Computed values

1. SrLi2Se2 (C2/c): PBEsol theoretical Eg^dir 2.604 eV
2. Sn₃PtS₇Te (R3m), under uniaxial strain of +3% in the [0001] direction, other dimensions fixed: HLE17 theoretical Eg^dir 0.939 eV
3. HfZr2TiO8 (C222), -3% biaxial strain in the (010) plane: GW (G0W0 from r2SCAN) theoretical Eg^dir 5.436 eV
4. C₆H₈Cl₂N₂Pt (P2/c): rMS-RPBEl theoretical Eg^dir 1.598 eV
5. TiSnPtTe₆ (Cm): sX-LDA theoretical Eg^dir 0.507 eV
6. rubidium fluoride (RbF) (R3m): LDA theoretical Eg^dir 5.750 eV; vs experiment: RbF (Fm-3m): band gap = 10.4 eV
7. C₅H₄As₂O₃Se₂ (P1̄), pressure: 2 GPa: r2SCAN+D3(BJ) theoretical Eg^dir 1.222 eV
8. scandium dioxide (ScO₂) (C2/m), +2.4% biaxial (001) strain at constant perpendicular cell length: PBEsol theoretical Eg^dir 3.382 eV